Computed values

Q: What does r2SCAN-D4//ωB97X-D3(BJ) give for gaseous AlBr3(thf) (name: tribromo(tetrahydrofuran)aluminium) (remark: not checked against measurements)?
A: The IP_vert is 9.17 eV, the adiabatic ionization energy (AIE) is 8.97 eV, the AEA (anion consists of loosely bound fragments) is 0.38 eV and the vertical detachment energy (VDE) of the anion as a loosely bound fragment complex is 2.94 eV.

Q: What does ωB97M-V//ωB97X-D3(BJ) give for gaseous (SiH3)2O (name: disiloxane) (remark: not checked against measurements)?
A: The IP_vert is 11.13 eV and the adiabatic ionization energy (AIE) is 10.62 eV.

Task: estimate the CCSD(T)//ωB97X-D3(BJ) result for gaseous GaMe2(PH3) (name: dimethyl(phosphine)gallium) (remark: not checked against measurements).
Answer: IP_vert 6.08 eV, adiabatic ionization energy (AIE) 5.22 eV, vertical EA 0.38 eV, EA_adiab 0.87 eV and anion vertical detachment energy 1.32 eV

Q: What does r2SCAN-D4//ωB97X-D3(BJ) give for gaseous AuCl(PF3) (name: chloro(trifluorophosphine)gold) (remark: not checked against measurements)?
A: The IP_vert is 10.28 eV, the adiabatic ionization energy (AIE) is 10.17 eV, the vertical EA is 0.35 eV, the EA_adiab is 1.15 eV and the anion vertical detachment energy is 3.73 eV.

Q: What does ωB97M-V//ωB97X-D3(BJ) give for gaseous Mo(NtBu)2(OH) (name: bis(tert-butylimido)(hydroxo)molybdenum) (remark: not checked against measurements)?
A: The IP_vert is 7.55 eV, the adiabatic ionization energy (AIE) is 7.10 eV, the vertical EA is 1.22 eV, the EA_adiab is 1.43 eV and the anion vertical detachment energy is 1.46 eV.

Q: What does B2GP-PLYP-D3(BJ)//ωB97X-D3(BJ) give for gaseous MoCpH(CO) (name: carbonyl(cyclopentadienyl)hydridomolybdenum) (remark: not checked against measurements)?
A: The IP_vert is 6.99 eV, the adiabatic ionization energy (AIE) is 6.80 eV and the vertical EA is 1.03 eV.

Task: estimate the r2SCAN-D4//ωB97X-D3(BJ) result for gaseous GeMe3(OtBu) (name: (tert-butoxy)trimethylgermane) (remark: not checked against measurements).
Answer: IP_vert 8.59 eV and adiabatic ionization energy (AIE) 8.28 eV

Q: What does PBE0-D3(BJ)//ωB97X-D3(BJ) give for gaseous HfF(NMe2)3 (name: tris(dimethylamido)fluorohafnium) (remark: not checked against measurements)?
A: The IP_vert is 7.65 eV and the adiabatic ionization energy (AIE) is 7.07 eV.

Q: What does B2GP-PLYP-D3(BJ)//ωB97X-D3(BJ) give for gaseous TaF5(OH2) (name: aquapentafluorotantalum) (remark: not checked against measurements; an electronic state is unsure)?
A: The IP_vert is 14.50 eV.

Q: What does r2SCAN-D4//ωB97X-D3(BJ) give for gaseous HfH4 (name: hafnium tetrahydride) (remark: not checked against measurements)?
A: The IP_vert is 10.56 eV, the adiabatic IE with rearrangement upon ionization is 8.86 eV, the vertical EA is 0.36 eV, the EA_adiab is 0.58 eV and the anion vertical detachment energy is 0.99 eV.

Task: estimate the B2GP-PLYP-D3(BJ)//ωB97X-D3(BJ) result for gaseous CFI2 (name: fluorodiiodomethyl radical) (remark: not checked against measurements).
Answer: IP_vert 8.11 eV, vertical EA 1.07 eV, EA_adiab 2.41 eV and anion vertical detachment energy 3.25 eV

Task: estimate the ωB97M-V//ωB97X-D3(BJ) result for gaseous SiMe2(NHSiMe3) (name: dimethyl(trimethylsilylamido)silicon) (remark: not checked against measurements).
Answer: IP_vert 6.48 eV, adiabatic ionization energy (AIE) 5.29 eV, vertical EA 0.23 eV, EA_adiab 1.09 eV and anion vertical detachment energy 1.82 eV

Q: What does B2GP-PLYP-D3(BJ)//ωB97X-D3(BJ) give for gaseous HfMe(NMe2) (name: (dimethylamido)(methyl)hafnium) (remark: not checked against measurements; the spin-orbit correction may lower a closed shell slightly too much)?
A: The IP_vert is 6.25 eV and the adiabatic ionization energy (AIE) is 6.05 eV.

Q: What does ωB97M-V//ωB97X-D3(BJ) give for gaseous GaMe2(iPr) (name: isopropyldimethylgallium)?
A: The IP_vert is 8.72 eV.

Q: What does PBE0-D3(BJ)//ωB97X-D3(BJ) give for gaseous TaBr5 (name: tantalum pentabromide) (remark: not checked against measurements)?
A: The IP_vert is 9.73 eV, the adiabatic IE with rearrangement upon ionization is 9.14 eV, the vertical EA is 2.51 eV, the EA_adiab is 2.71 eV and the anion vertical detachment energy is 2.87 eV.

Task: estimate the B2GP-PLYP-D3(BJ)//ωB97X-D3(BJ) result for gaseous GaMe(OSiMe3) (name: methyl(trimethylsiloxo)gallium) (remark: not checked against measurements).
Answer: IP_vert 7.45 eV, adiabatic ionization energy (AIE) 6.25 eV, vertical EA 1.06 eV, EA_adiab 1.54 eV and anion vertical detachment energy 1.90 eV